DFT results

AlN (aluminium nitride), S_N-V_Al associate, charge +1, spin 3/2, about Cs symmetry, nucleus: S with 3 Al at 2.26 to 2.30 Å, part of the defect, 2.93 Å from the atom with the most spin; HSE06 (remark: the ground state is unsure); ³³S quadrupolar coupling constant CQ: -3.85 MHz; EFG asymmetry parameter η: 0.01; atomic spin population (Voronoi partitioning): 0.152 electrons; s contribution to the site's PAW-sphere spin magnetisation: 0.021 electrons; p-projected spin magnetization within the atom's PAW sphere: 0.096 electrons; d-orbital spin population in the atom's PAW sphere: 0.005 electrons
α-quartz silicon(IV) oxide, S_O-V_O associate, charge -1, spin 1/2, about C1 symmetry, nucleus: S with 2 Si at 2.07 to 2.15 Å, part of the defect, 2.15 Å from the atom with the most spin; HSE06 (remark: a lower, rearranged state exists); ³³S quadrupolar coupling constant CQ: -21.1 MHz; EFG asymmetry parameter η: 0.85; atomic spin population (Voronoi partitioning): 0.029 electrons; s contribution to the site's PAW-sphere spin magnetisation: -0.001 electrons; d-orbital spin population in the atom's PAW sphere: 0.005 electrons